r²SCAN+rVV10 shifted to the HSE06 gap gives HfS2 (R-3m, No. 166) a calculated absorption onset relative to the band gap of 1.01 eV, a direct optical absorption onset E_onset at 10 μm⁻¹ of 2.94 eV, a 589 nm absorption coefficient due to k-conserving transitions of 0.00 per μm and an ideal solar cell efficiency for a 0.5 μm thick absorber with direct absorption only of 4.0 %.
r²SCAN+rVV10 shifted to the HSE06 gap predicts that YAlSe3 (Pm, No. 6) has a calculated absorption onset relative to the band gap of 0.13 eV, a direct optical absorption onset E_onset at 10 μm⁻¹ of 3.58 eV, a 589 nm absorption coefficient due to k-conserving transitions of 0.00 per μm and an ideal solar cell efficiency for a 0.5 μm thick absorber with direct absorption only of 10.9 %.
r²SCAN+rVV10 shifted to the HSE06 gap predicts that RbAgBiCl6 (C2, No. 5) has a calculated absorption onset relative to the band gap of 0.10 eV, a direct optical absorption onset E_onset at 10 μm⁻¹ of 2.62 eV, a 589 nm absorption coefficient due to k-conserving transitions of 0.99 per μm and an ideal solar cell efficiency for a 0.5 μm thick absorber with direct absorption only of 17.5 %.
r²SCAN+rVV10 shifted to the HSE06 gap predicts that CsVH2Cl8 (C2/m) has a calculated absorption onset relative to the band gap of 0.02 eV, a direct optical absorption onset E_onset at 10 μm⁻¹ of 2.22 eV, a 589 nm absorption coefficient due to k-conserving transitions of 8.0 per μm and an ideal solar cell efficiency for a 0.5 μm thick absorber with direct absorption only of 26.2 %.
r²SCAN shifted to the HSE06 gap + SOC gives Cs3AcBi2Se6 (C2/m, No. 12) a calculated absorption onset relative to the band gap of 0.11 eV, a direct optical absorption onset E_onset at 10 μm⁻¹ of 2.32 eV, a 589 nm absorption coefficient due to k-conserving transitions of 0.34 per μm and an ideal solar cell efficiency for a 0.5 μm thick absorber with direct absorption only of 18.8 %.
r²SCAN shifted to the HSE06 gap + SOC predicts that CsKAu2 (Amm2) has a calculated absorption onset relative to the band gap of 0.28 eV, a direct optical absorption onset E_onset at 10 μm⁻¹ of 1.18 eV, a 589 nm absorption coefficient due to k-conserving transitions of 29 per μm and an ideal solar cell efficiency for a 0.5 μm thick absorber with direct absorption only of 0.3 %.
r²SCAN shifted to the HSE06 gap + SOC gives Ca5MgTe6 (C2/m, No. 12) a calculated absorption onset relative to the band gap of 0.72 eV, a direct optical absorption onset E_onset at 10 μm⁻¹ of 3.38 eV, a 589 nm absorption coefficient due to k-conserving transitions of 0.00 per μm and an ideal solar cell efficiency for a 0.5 μm thick absorber with direct absorption only of 4.7 %.
r²SCAN+rVV10 shifted to the HSE06 gap predicts that Na2PbNpCl8 (P2/m, No. 10) has a calculated absorption onset relative to the band gap of 0.09 eV, a direct optical absorption onset E_onset at 10 μm⁻¹ of 3.89 eV, a 589 nm absorption coefficient due to k-conserving transitions of 0.00 per μm and an ideal solar cell efficiency for a 0.5 μm thick absorber with direct absorption only of 11.4 %.
r²SCAN+rVV10 shifted to the HSE06 gap gives SrLa2Te4 (Imma) a calculated absorption onset relative to the band gap of 0.71 eV, a direct optical absorption onset E_onset at 10 μm⁻¹ of 2.46 eV, a 589 nm absorption coefficient due to k-conserving transitions of 0.44 per μm and an ideal solar cell efficiency for a 0.5 μm thick absorber with direct absorption only of 15.4 %.
r²SCAN shifted to the HSE06 gap predicts that CaAgSeF (P4/nmm, No. 129) has a calculated absorption onset relative to the band gap of 0.03 eV, a direct optical absorption onset E_onset at 10 μm⁻¹ of 3.41 eV, a 589 nm absorption coefficient due to k-conserving transitions of 1.4 per μm and an ideal solar cell efficiency for a 0.5 μm thick absorber with direct absorption only of 20.3 %.
r²SCAN+rVV10 shifted to the HSE06 gap predicts that TaMoS4 (Cm) has a calculated absorption onset relative to the band gap of 0.14 eV, a direct optical absorption onset E_onset at 10 μm⁻¹ of 0.75 eV, a 589 nm absorption coefficient due to k-conserving transitions of 2.0 per μm and an ideal solar cell efficiency for a 0.5 μm thick absorber with direct absorption only of 17.2 %.
r²SCAN+U shifted to the HSE06 gap gives BaLa4Co5O15 (P-1, No. 2) a calculated absorption onset relative to the band gap of 0.03 eV, a direct optical absorption onset E_onset at 10 μm⁻¹ of 2.11 eV, a 589 nm absorption coefficient due to k-conserving transitions of 9.8 per μm and an ideal solar cell efficiency for a 0.5 μm thick absorber with direct absorption only of 30.5 %.
r²SCAN+U shifted to the HSE06 gap gives Rb2CuNiCl6 (I4/mmm, No. 139) a calculated absorption onset relative to the band gap of 0.28 eV, a direct optical absorption onset E_onset at 10 μm⁻¹ of 2.69 eV, a 589 nm absorption coefficient due to k-conserving transitions of 0.00 per μm and an ideal solar cell efficiency for a 0.5 μm thick absorber with direct absorption only of 8.9 %.
r²SCAN shifted to the HSE06 gap + SOC predicts that LaBiO2Te (I4mm) has a calculated absorption onset relative to the band gap of 0.24 eV, a direct optical absorption onset E_onset at 10 μm⁻¹ of 1.63 eV, a 589 nm absorption coefficient due to k-conserving transitions of 14 per μm and an ideal solar cell efficiency for a 0.5 μm thick absorber with direct absorption only of 24.5 %.
r²SCAN shifted to the HSE06 gap + SOC gives Cs4K2BiAs (P-6m2, No. 187) a calculated absorption onset relative to the band gap of 0.35 eV, a direct optical absorption onset E_onset at 10 μm⁻¹ of 1.39 eV, a 589 nm absorption coefficient due to k-conserving transitions of 22 per μm and an ideal solar cell efficiency for a 0.5 μm thick absorber with direct absorption only of 6.2 %.
r²SCAN shifted to the HSE06 gap gives Pa2VO6 (Pnnm) a calculated absorption onset relative to the band gap of 0.17 eV, a direct optical absorption onset E_onset at 10 μm⁻¹ of 1.99 eV, a 589 nm absorption coefficient due to k-conserving transitions of 11 per μm and an ideal solar cell efficiency for a 0.5 μm thick absorber with direct absorption only of 21.5 %.